The complex formed by Hf-site Al and Hf-site Ta (Al$_{Hf}$–Ta$_{Hf}$) in monoclinic HfO$_{2}$ (charge -1, spin 1/2, about C1 symmetry, nucleus: Hf with 7 O at 2.04 to 2.27 Å, 3.45 Å from the atom with the most spin) was studied in HSE (remark: hardly checked against measurements for such a metal; the isotropic part lacks core polarization), where its hafnium-177 hyperfine interaction tensor eigenvalue closest to zero equals 6.85 MHz, its ¹⁷⁷Hf principal hyperfine coupling constant (middle by magnitude) equals 7.10 MHz and its ¹⁷⁷Hf principal hyperfine coupling constant (largest in magnitude) equals 7.74 MHz.